According to r²SCAN, an aluminum interstitial in cubic Al2Y (space group Fd-3m) (remark: a host atom left its site as it relaxed) has a ΔV_rel, 192-site supercell of 27.4 Å3 and a minimum interatomic distance between the defect atom and Al of 2.45 Å.

At the RPBE//rev-vdW-DF2 level, the splitting of adsorbed cyclo[C(CH2CH3)(SiCl2)CHCHCHCH] into surface-bound ethylcyclopentadienyl and SiCl2 on the nickel-terminated (100) face of δ-phase Ni2Si (lattice constants b < a < c) shows an activation barrier relative to the adsorbed reactant of 0.98 eV.

According to r²SCAN+rVV10, HfO2:Al,P (6.25 and 6.25 cat%, respectively) in the monoclinic P21/c phase (stress-free, Hf28Al2P2O64 SQS supercell, one configuration) (remark: not checked against measurements) has a tr(ε∞)/3 of 4.36.

According to LAK on r²SCAN geometries, an In atom (bonded to 6 O; 3.91 Å from the defect) at interstitial H (charge +1; as a hydroxyl; nearest metals Zn at 2.6 Å, Zn at 2.6 Å, In at 2.6 Å, Zn at 2.8 Å and Zn at 2.8 Å) in amorphous In-Ga-Zn-O (In:Ga:Zn = 5:1:6) (remark: such values missed their lab check, which had only other elements; a learned potential made the glass; includes a lasting rearrangement of the glass) has a ¹¹⁵In NMR quadrupolar coupling parameter C_Q of -211 MHz.

According to r²SCAN+rVV10, HF adsorbed on Ge(100)-(2×1) with one SH and one H per dimer, all SH on the same side of the row (not dissociated, surface concentration 0.78E14 cm-2) has a d_min(H···S) for F-H···S hydrogen bonds donated by the adsorbate of 2.04 Å and a largest change in d(F–H) from the free to the adsorbed molecule of 0.042 Å.

According to rev-vdW-DF2, CH3CH2CH2CH_ads on ruthenium (10-15) has a net Bader charge of the adsorbate of -0.31 e, a work function shift on adsorption at 1 adsorbate per 1.35 nm² of -0.47 eV and a maximum harmonic vibrational wavenumber of the adsorbate of 3006 cm-1.

At the HSE06 on r²SCAN geometries level, a Zn atom (bonded to 4 O; 3.93 Å from the defect) at interstitial H (charge -1; as H on metal; nearest metals Zn at 1.7 Å, Zn at 1.7 Å, Ga at 2.8 Å, Ga at 3.0 Å and Ga at 3.4 Å) in amorphous In-Ga-Zn-O (In:Ga:Zn = 1:3:2) (remark: such values missed their lab check; a learned potential made the glass; usually not the lowest form at this charge) shows a ⁶⁷Zn NQCC (C_Q) of 16.7 MHz.

At the r²SCAN+rVV10 level, a slab model of the orthorhombic Pca21 ZrO2 (011) surface (free-standing, 12 cation layers) (polar axis along c, clean surfaces, labeled by the as-cut polarization) (remark: not checked against measurements; the film left that phase as it relaxed, and what it became depends on the search) shows an effective coordination number CN_eff for cation plane 1, starting from the surface with positive polarization charge of 5.6, an effective coordination number CN_eff for cation plane 2, starting from the surface with positive polarization charge of 6.5, an effective coordination number CN_eff for cation plane 3, starting from the surface with positive polarization charge of 6.2, an effective coordination number CN_eff for cation plane 4, starting from the surface with positive polarization charge of 6.4, an effective coordination number CN_eff for cation plane 5, starting from the surface with positive polarization charge of 6.2 and an effective coordination number CN_eff for cation plane 6, starting from the surface with positive polarization charge of 6.3.

At the r²SCAN level, a Ga atom (bonded to 4 O at 1.82 to 1.85 Å) in amorphous In-Ga-Zn-O (In:Ga:Zn = 2:2:1) (non-defective cell, melt-quench realization 8) (remark: such values missed their lab check; a learned potential made the glass) shows a C_Q(⁷¹Ga) of 13.9 MHz and an asymmetry ηQ of the quadrupole coupling tensor of 0.36.

At the r²SCAN level, a Zn atom (bonded to 4 O at 1.90 to 2.02 Å) in amorphous In-Ga-Zn-O (In:Ga:Zn = 3:1:2) (non-defective cell, melt-quench realization 3) (remark: such values missed their lab check; a learned potential made the glass) shows a ⁶⁷Zn NQCC (C_Q) of 17.2 MHz and an asymmetry ηQ of the quadrupole coupling tensor of 0.40.

At the HSE06 + Boltzmann transport with a constant mean free path level, tetragonal SrHg2In2 (space group I4/mmm) (r2SCAN lattice parameters and atomic positions) (remark: the same calculation in r2SCAN missed its lab check) shows an apparent Hall density at T = 295 K based on the magnitude of the average RH of 3.13 ×10²² cm⁻³ and a carrier Hall mobility normalised to a mean free path of 1 nm at 295 K of 1.38 cm²/(V s).

According to r²SCAN+rVV10, tetragonal (P42/nmc) ZrO2 co-doped with 3.12 at.% Sr and 3.12 at.% Mo (cation basis) (stress-free, Zr30SrMoO64 SQS supercell, one configuration) has an average dynamical charge of Sr, Born (transverse) of 2.57 e, an average dynamical charge of Zr, Born (transverse) of 5.46 e, an average dynamical charge of Mo, Born (transverse) of 5.69 e and an average dynamical charge of O, Born (transverse) of -2.69 e.

At the ωB97M-V with measured sublimation enthalpies and rev-vdW-DF2's formation energy of the solid level, the reaction MoO2Cl2(g) + 5 SiH2I2(g) → MoSi2(s) + SiCl2(g) + 2 SiO(g) + 5 H2(g) + 5 I2(g) (remark: this method missed its lab check) shows a heat of reaction at 298 K (ΔH) of 6.80 eV.

At the PBE0-D3(BJ)//ωB97X-D3(BJ) level, the gas-phase dissociative ionization e⁻ + Al(allyl)2 → Al(allyl)⁺ (rearranged) + allyl + 2 e⁻ (remark: not checked against measurements) shows a minimum energy thermochemically required for the reaction at 0 K of 8.77 eV.

According to r²SCAN + transition-state theory with a kT/h prefactor, a Si dangling bond (backed by two Ge and one O) near the interface of HfO2/SiO2 on Si0.75Ge0.25(001) strained to Si (0.4 Å into the Si0.75Ge0.25 from interface 4, the lower (001) face of Si0.75Ge0.25 against SiO2, total charge +1, reaction: Si-H + H in a bond of the channel → bare Si + H2) (remark: one path at one site in one model; the same calculation in HSE06 missed its lab check) has a log10 kf (kf in s⁻¹, ZPE-corrected) at 125 °C of -1.5, a log10 kf (kf in s⁻¹, ZPE-corrected) at 400 °C of 4.6, a base-10 logarithm of the reverse rate constant (s⁻¹) including zero-point energy at 125 °C of 2.8 and a base-10 logarithm of the reverse rate constant (s⁻¹) including zero-point energy at 400 °C of 7.1.

At the harmonic transition-state theory on optB88-vdW//rev-vdW-DF2 level, SiCH2CHCH2* → CH2CHCH2* + Si* on the Ni/Si-terminated NiSi(111) surface (remark: the same calculation in rev-vdW-DF2 missed its lab check on barriers) shows a log10 of the site-normalized backward rate constant in s⁻¹ at unit coverages, 300 °C of 4.5.